Calculated properties

adsorbed BO on Al-terminated Al3Ti(110) by rev-vdW-DF2 => d(B_ads–Ti_surf), shortest 2.15 Å, d(B_ads–Al_surf), shortest 2.21 Å, d(O_ads–Al_surf), shortest 1.88 Å, B–O bond length in the adsorbate 1.32 Å